SeTe<sub>3</sub>Zn<sub>4</sub> [Pmm2, orthorhombic] was studied in GGA-PBEsol (remark: doubtful), where its average electronic part of the relative permittivity equals 8.802, its directionally averaged lattice thermal conductivity κ<sub>L</sub> at 300 K equals 11.29 W m-1 K-1, its Tr(κ<sub>L</sub>)/3 at 300 K with zero isotopic mass variance equals 11.65 W m-1 K-1 and its direction-averaged n(0) equals 2.967.
Within EV93, BiF<sub>3</sub> [Cmcm, orthorhombic] is found to have an average electronic part of the relative permittivity of 3.421 and a direction-averaged n(0) of 1.850. As measured, BiF3 (cubic, Fm-3m) has a refractive index of 1.74 (at 589 nm).
CdS<sub>4</sub>Te<sub>2</sub>Zn<sub>5</sub> [Cm, monoclinic] was studied in GGA-PBEsol (remark: doubtful), where its average electronic part of the relative permittivity equals 7.332 and its direction-averaged n(0) equals 2.708.
Within r²SCAN, Mg<sub>2</sub>PbSe<sub>4</sub> [I-42m, tetragonal] (remark: doubtful) is found to have an average electronic part of the relative permittivity of 6.654 and a direction-averaged n(0) of 2.580.
cubic BaO<sub>3</sub>Zr (+2% [001] uniaxial strain, lateral dimensions fixed) was studied in LDA, where its average electronic part of the relative permittivity equals 4.924, its direction-averaged n(0) equals 2.219 and its double refraction (n<sub>e</sub> − n<sub>o</sub>) equals -0.007. Experimentally, unstrained BaO3Zr (Pm-3m) has an electronic permittivity of 4.
Within LDA, CaIO<sub>6</sub>Rh [P312, trigonal] (at the lattice parameters of BaRhO<sub>6</sub>I) (remark: doubtful) is found to have an average electronic part of the relative permittivity of 5.397 and a direction-averaged n(0) of 2.323.
IrSbP [P21/c] (+3% biaxial strain in the (001) plane) was studied in r²SCAN (remark: doubtful), where its average electronic part of the relative permittivity equals 19.20 and its direction-averaged n(0) equals 4.382.
Within GGA-PBEsol, Al<sub>4</sub>As<sub>4</sub>In<sub>3</sub>P<sub>3</sub> [R3m, rhombohedral] (remark: doubtful) is found to have an average electronic part of the relative permittivity of 10.48, a directionally averaged lattice thermal conductivity κ<sub>L</sub> at 300 K of 16.28 W m-1 K-1, an in-plane (⊥ c) lattice thermal conductivity at 300 K of 19.55 W m-1 K-1, a lattice thermal conductivity parallel to c (300 K) of 9.757 W m-1 K-1, a Tr(κ<sub>L</sub>)/3 at 300 K with zero isotopic mass variance of 16.31 W m-1 K-1 and a direction-averaged n(0) of 3.237.
half-Heusler IrSnTa was studied in AK13, where its average electronic part of the relative permittivity equals 17.81, its direction-averaged n(0) equals 4.220 and its double refraction (n<sub>e</sub> − n<sub>o</sub>) equals 0.000.
Within r²SCAN, PbSe<sub>2</sub>Te<sub>2</sub>Zn<sub>3</sub> [Cm, monoclinic] is found to have an average electronic part of the relative permittivity of 8.442 and a direction-averaged n(0) of 2.905.
Within AM05, NO<sub>2</sub>SrTa [P4mm, tetragonal] (remark: doubtful) is found to have an average electronic part of the relative permittivity of 5.687 and a direction-averaged n(0) of 2.385.
Within r²SCAN, AsCdHgI<sub>3</sub>Zn [Pm, monoclinic] (remark: doubtful) is found to have an average electronic part of the relative permittivity of 5.913 and a direction-averaged n(0) of 2.432.
cubic CaGeO<sub>3</sub> perovskite was studied in AM05 (remark: doubtful), where its average electronic part of the relative permittivity equals 4.435 and its direction-averaged n(0) equals 2.106.
Al<sub>2</sub>Li<sub>2</sub>S<sub>3</sub>Se [C2, monoclinic] was studied in r²SCAN, where its average electronic part of the relative permittivity equals 4.149 and its direction-averaged n(0) equals 2.037.
Within GGA-PBEsol, Cs4BeBi2 [R-3m] (remark: doubtful) is found to have an average electronic part of the relative permittivity of 5.619 and a direction-averaged n(0) of 2.370.
Ag2Ga2SSe3 [C2] was studied in r²SCAN+D3(BJ)-ATM (remark: doubtful), where its average electronic part of the relative permittivity equals 7.314 and its direction-averaged n(0) equals 2.704.
Within LDA, AuCs<sub>3</sub>I<sub>2</sub> [I4/mmm, tetragonal] (at the lattice parameters of Rb<sub>3</sub>AuI<sub>2</sub>) is found to have an average electronic part of the relative permittivity of 3.822, a direction-averaged n(0) of 1.955 and a double refraction (n<sub>e</sub> − n<sub>o</sub>) of 0.000.
AgCuAl2Te4 [I-4] (+1% biaxial strain in the (100) plane) was studied in GGA-PBEsol (remark: doubtful), where its average electronic part of the relative permittivity equals 9.807 and its direction-averaged n(0) equals 3.132.
Al<sub>2</sub>GeTe [I-42d, tetragonal] (sheared by +2.25% between the [100] and [001] axes) was studied in GGA-PBEsol (remark: doubtful), where its average electronic part of the relative permittivity equals 11.89 and its direction-averaged n(0) equals 3.448.
AlH<sub>6</sub>NaRb<sub>2</sub> [Fm-3m, cubic] was studied in PBEsol+D3(BJ), where its average electronic part of the relative permittivity equals 3.478, its direction-averaged n(0) equals 1.865 and its double refraction (n<sub>e</sub> − n<sub>o</sub>) equals 0.000.
NaRbS<sub>2</sub>Zn [P3m1, trigonal] was studied in GGA-PBEsol (remark: doubtful), where its average electronic part of the relative permittivity equals 4.575 and its direction-averaged n(0) equals 2.139.
At<sub>2</sub>Br<sub>3</sub>Cl<sub>3</sub>Fr<sub>3</sub>I [Cm, monoclinic] was studied in r²SCAN+D3(BJ)-ATM, where its average electronic part of the relative permittivity equals 3.417 and its direction-averaged n(0) equals 1.849.
Br<sub>2</sub>Cl<sub>3</sub>IRb<sub>2</sub>S [Fmm2, orthorhombic] (at the lattice parameters of Cs<sub>2</sub>SICl<sub>3</sub>Br<sub>2</sub>) was studied in r²SCAN, where its average electronic part of the relative permittivity equals 3.772 and its direction-averaged n(0) equals 1.942.
Within GGA-PBEsol, As<sub>6</sub>Ba<sub>3</sub>N<sub>8</sub>O<sub>6</sub> [P-3, trigonal] is found to have an average electronic part of the relative permittivity of 4.381, a direction-averaged n(0) of 2.093 and a double refraction (n<sub>e</sub> − n<sub>o</sub>) of -0.111.